Simulation summary

ωB97M-V//r2SCAN+rVV10 run on methylated amorphous SiO2 (a model of SiOCH), with 2.8 Si-CH3 and 1.4 OH per nm², bis(hexafluoroacetylacetonato)copper adsorbed on a full inhibitor layer of (dimethylamino)trimethylsilane (bound by SiMe3(NMe2) + H* → SiC3H9* + C2H7N; 0.7 per nm²), 1.45 nm² cell (remark: not checked against measurements; crowded by its periodic images; one patch of a glass that a learned potential made; the slab may have a lower form) finished: molecular adsorption energy (negative if bound) = -1.08 eV
r2SCAN+rVV10 run on bare W(110), MoF6 adsorbed on a full inhibitor layer of butylphosphonic acid (bound by BuPO3H2 → PC4H10O3* + ½ H2; 5.4 per nm²), less one molecule per cell,, 1.48 nm² cell (remark: not checked against measurements; the reference layer relaxed to a lower form) finished: molecular adsorption energy (negative if bound) = -3.85 eV
optB88-vdW//r2SCAN+rVV10 run on clean Ru(0001) surface, bis(cyclopentadienyl)cobalt adsorbed on a full inhibitor layer of aniline (bound by aniline → C6H6N* + ½ H2; 1.9 per nm²), less one molecule per cell,, simulation cell cross-section 1.57 nm² (remark: not checked against measurements) finished: molecular adsorption energy (negative if bound) = -1.25 eV
rev-vdW-DF2//r2SCAN+rVV10 run on amorphous HfO2 with 6.7 OH per nm², trimethylgallium adsorbed on a full inhibitor layer of butanethiol (bound by BuSH + OH* → C4H9S* + H2O; 3.3 per nm²), less one molecule per cell,, 1.19 nm² cell (remark: not checked against measurements; one patch of a glass that a learned potential made) finished: molecular adsorption energy (negative if bound) = -0.82 eV
r2SCAN+rVV10 run on TiN(100) (clean surface), MoO2Cl2 adsorbed on a full inhibitor layer of CF3C2H4SH (bound by CF3C2H4SH → C3H4SF3* + ½ H2; 5.6 per nm²), simulation cell cross-section 1.78 nm² (remark: not checked against measurements; its electronic state is in doubt) finished: molecular adsorption energy (negative if bound) = -0.31 eV
rev-vdW-DF2//r2SCAN+rVV10 run on amorphous Al2O3 with 7.2 OH per nm², GaCl3 adsorbed on a full inhibitor layer of aniline (bound by aniline + OH* → C6H6N* + H2O; 4.5 per nm²), less one molecule per cell,, 1.11 nm² cell (remark: not checked against measurements; it binds more strongly between the inhibitors; one patch of a glass that a learned potential made; the slab has a lower form) finished: molecular adsorption energy (negative if bound) = -1.03 eV
optB88-vdW//r2SCAN+rVV10 run on clean Cu(111) surface, tricarbonyl(trimethylenemethane)ruthenium adsorbed on a full inhibitor layer of butanoic acid (bound by nPrCOOH → C4H7O2* + ½ H2; 6.1 per nm²), less one molecule per cell,, simulation cell cross-section 1.48 nm² (remark: not checked against measurements) finished: molecular adsorption energy (negative if bound) = -0.54 eV
ωB97M-V//r2SCAN+rVV10 run on amorphous Si3N4 with 4.3 NH2 and 4.3 NH per nm², tricarbonyl(trimethylenemethane)ruthenium adsorbed on a full inhibitor layer of octylphosphonic acid (bound by OctPO3H2 + NH2* → PC8H18O3* + NH3; 4.3 per nm²), less one molecule per cell,, 1.16 nm² cell (remark: not checked against measurements; energies may be too low, as the slab itself rearranged; one patch of a glass that a learned potential made; the reference layer relaxed to a lower form; the slab has a lower form) finished: molecular adsorption energy (negative if bound) = -0.78 eV